K$_{2}$MgPbI$_{6}$ (potassium magnesium lead iodide) (Fm-3m) by MS-B86bl => theoretical band gap E$_{g}$ 2.33 eV